Simulation summary

- orthorhombic Fe5As (0 1 0) (Cmmm), 17.8 Å film: BEEF-vdW work function φ 5.2 eV